rev-vdW-DF2 predicts that Rh(cyclo[CH2CH2CHCHCH2CHCHCH])Cp adsorbed on Rh(211) (remark: some starts fell apart, so it may be short-lived) has a net adsorbate charge (Bader partitioning of the electron density) of -0.27 e, an adsorbate-induced work function change, one adsorbate per 1.78 nm² of -0.84 eV and a highest harmonic wavenumber of the adsorbate of 3106 1/cm. r2SCAN+rVV10 predicts that imidazole adsorbed on bare TiN(100) (molecular adsorption, coverage 0.86 nm⁻²) has a Bader net charge on the adsorbed molecule or its fragments of -0.01 e and an adsorbate-induced work-function shift, Δφ of -1.24 eV. r2SCAN+rVV10 gives C$_{2}$F$_{4}$ on the bare copper (111) surface (molecular adsorption, coverage 1.14 nm⁻²) a Bader net charge on the adsorbed molecule or its fragments of -0.78 e and an adsorbate-induced work-function shift, Δφ of 0.68 eV. r2SCAN+rVV10 gives NH$_{2}$ adsorption on Si$_{0.5}$Ge$_{0.5}$(100), each dimer OH-terminated at Si and H-terminated at Ge, in an alternating (zigzag) arrangement along the row (molecular adsorption, coverage 0.82 nm⁻²) (remark: one random arrangement of the alloy; at best metastable, as a reacted form is lower in r2SCAN+rVV10; a bond of the surface opens) a Bader net charge on the adsorbed molecule or its fragments of -0.79 e, a shift in the local vacuum level above the surface upon adsorption of -0.15 eV and a magnitude of the net Hirshfeld spin moment on the adsorbate of 0.07 Bohr magnetons. rev-vdW-DF2 gives CH$_{3}$N(C)CH$_{2}$CHNC(ads) on CoAl(110) with Al/Co termination a net adsorbate charge (Bader partitioning of the electron density) of -1.27 e, an adsorbate-induced work function change, one adsorbate per 0.91 nm² of -1.21 eV and a highest harmonic wavenumber of the adsorbate of 3049 1/cm. rev-vdW-DF2 gives atomic H adsorbed on Si-terminated tetragonal MoSi2(112) precovered with 1.6 N(CH3)2 per nm² (1.24 nm² cell) a net adsorbate charge (Bader partitioning of the electron density) of -0.63 e, a ΔWF on adsorption of 0.06 eV and a highest harmonic wavenumber of the adsorbate of 1975 1/cm. r2SCAN+rVV10 gives aniline adsorbed on α-cristobalite SiO2(101) with 4.9 F per nm² (molecular adsorption, coverage 0.61 nm⁻²) a Bader net charge on the adsorbed molecule or its fragments of 0.04 e and a shift in the local vacuum level above the surface upon adsorption of -0.16 eV. r2SCAN+rVV10 predicts that SiH3(NEt2) adsorbed on Ir(111), with a quarter layer of O in fcc hollows (2×2) (coverage 0.98 per nm², intact) (remark: at best metastable, as a reacted form is lower in r2SCAN+rVV10) has a Bader net charge on the adsorbed molecule or its fragments of 0.33 e and an adsorbate-induced work-function shift, Δφ of -1.30 eV. r2SCAN+rVV10 gives adsorbed MoO$_{2}$Cl$_{2}$ on a bare monoclinic WO$_{3}$ (001) surface (molecular adsorption, coverage 0.92 nm⁻²) a Bader net charge on the adsorbed molecule or its fragments of 0.01 e and a shift in the local vacuum level above the surface upon adsorption of -0.01 eV. r2SCAN+rVV10 gives Hf(OEt)4 adsorbed on Ru(0001), with a quarter layer of O in hcp hollows (2×2) (coverage 0.57 per nm², intact) a Bader net charge on the adsorbed molecule or its fragments of 0.12 e and an adsorbate-induced work-function shift, Δφ of -0.73 eV. r2SCAN+rVV10 gives Ru(EtCp)2 adsorbed on bare α-Al2O3(0001) (coverage 0.73 per nm², intact) a Bader net charge on the adsorbed molecule or its fragments of 0.04 e and a shift in the local vacuum level above the surface upon adsorption of -1.10 eV. r2SCAN+rVV10 gives Si$_{2}$Cl$_{6}$ on the fully Si–CH$_{3}$ terminated Si(111) surface (molecular adsorption, coverage 0.87 nm⁻²) a Bader net charge on the adsorbed molecule or its fragments of -0.01 e and a shift in the local vacuum level above the surface upon adsorption of 0.00 eV. rev-vdW-DF2 predicts that Ni(CH$_{3}$CH(CH$_{3}$)NCHCHNC(CH$_{3}$)CH$_{3}$)(ads) on NiAl(110) (Al/Ni-terminated) has a net adsorbate charge (Bader partitioning of the electron density) of -0.71 e, an adsorbate-induced work function change, one adsorbate per 1.64 nm² of -0.93 eV and a highest harmonic wavenumber of the adsorbate of 3098 1/cm. r2SCAN+rVV10 predicts that HBr/α-MoO$_{3}$(010) (clean surface) (molecular adsorption, coverage 0.77 nm⁻²) has a Bader net charge on the adsorbed molecule or its fragments of 0.04 e and a shift in the local vacuum level above the surface upon adsorption of -0.08 eV. rev-vdW-DF2 gives cyclo[C(CCH)CHCHCHCH] adsorbed on Mo(110) a net adsorbate charge (Bader partitioning of the electron density) of -1.88 e, an adsorbate-induced work function change, one adsorbate per 1.12 nm² of -0.65 eV and a highest harmonic wavenumber of the adsorbate of 3086 1/cm. rev-vdW-DF2 predicts that CH$_{3}$C(CH)CH$_{2}$(ads) on IrAl(110) with Al/Ir termination has a net adsorbate charge (Bader partitioning of the electron density) of -0.63 e, an adsorbate-induced work function change, one adsorbate per 1.02 nm² of -0.59 eV and a highest harmonic wavenumber of the adsorbate of 3020 1/cm.